DFT results

Task: estimate the MS-PBEl result for Pd₂SeTeS₂ (P1).
Answer: density of electronic states g(E) within roughly 0.4 eV on either side of the Fermi level 0.191 states/eV per atom

Q: What does DFT-HSE06 give for a neutral interstitial helium atom (Heᵢ) in AlNiTa₄ (P4/mcc) (24-atom cell)?
A: The density of electronic states g(E) within roughly 0.4 eV on either side of the Fermi level is 0.467 states/eV per atom.

Task: estimate the AM05 result for Ta₂Si (ditantalum silicide) (I4/mcm).
Answer: density of electronic states g(E) within roughly 0.4 eV on either side of the Fermi level 0.591 states/eV per atom

Task: estimate the DFT-HSE06 result for nitrogen replacing oxygen (N_O) (next to 1 Ti and 2 V) in VTiO₄ (I4₁md) (1 in 24).
Answer: density of electronic states g(E) within roughly 0.4 eV on either side of the Fermi level 0.000 states/eV per atom, net μ_spin per cell 5 Bohr magnetons and maximum site-projected spin moment 0.850 Bohr magnetons

Task: estimate the HISS result for Pt₂Fe (I4₁/amd).
Answer: density of electronic states g(E) within roughly 0.4 eV on either side of the Fermi level 0.331 states/eV per atom, spin polarization near E_F -2.48 % and maximum site-projected spin moment 3.513 Bohr magnetons

Task: estimate the r2SCAN+SOC result for SnZn₈Cu₄ (C2/m).
Answer: density of electronic states g(E) within roughly 0.4 eV on either side of the Fermi level 0.285 states/eV per atom

Q: What does HISS give for a neutral vacancy on the iridium sublattice (v_Ir) (site 2 of 3) in Ir₄VLa₂Si₃ (P4̄m2) (30-atom cell)?
A: The density of electronic states g(E) within roughly 0.4 eV on either side of the Fermi level is 0.385 states/eV per atom, the spin polarization near E_F is -6.04 %, the net μ_spin per cell is 5.342 Bohr magnetons and the maximum site-projected spin moment is 1.782 Bohr magnetons.

Q: What does DFT-HSE06 give for tantalum replacing aluminum (Ta_Al) (6-fold site) in Al₃Pt₂ (P3̄m1) (1 in 18)?
A: The density of electronic states g(E) within roughly 0.4 eV on either side of the Fermi level is 0.183 states/eV per atom.

Task: estimate the r2SCAN+SOC result for indium replacing tungsten (In_W) in WO₂ (tungsten(IV) oxide) (Fm3̄m) (1 in 8).
Answer: density of electronic states g(E) within roughly 0.4 eV on either side of the Fermi level 1.038 states/eV per atom

Task: estimate the DFT (LDA) result for silver replacing copper (Ag_Cu) in AlCuV₂ (P4/mmm) (1 in 8).
Answer: density of electronic states g(E) within roughly 0.4 eV on either side of the Fermi level 0.871 states/eV per atom

Task: estimate the r2SCAN+rVV10 result for CoTi (Pnma).
Answer: density of electronic states g(E) within roughly 0.4 eV on either side of the Fermi level 0.827 states/eV per atom

Q: What does DFT-r2SCAN give for palladium replacing nickel (Pd_Ni) in Zn₈Ni₄Y (C2/m) (1 in 8)?
A: The density of electronic states g(E) within roughly 0.4 eV on either side of the Fermi level is 0.482 states/eV per atom.